| crystal | symmetry | case | method | lowest optical phonon at the zone centre (negative if imaginary) [cm⁻¹] |
|---|---|---|---|---|
| CdHg2Zn2Te5 | Imm2 | +0.75% uniaxial strain along [100] | PET-OMAD-S+D3(BJ) (machine-learned potential) | 10.74 |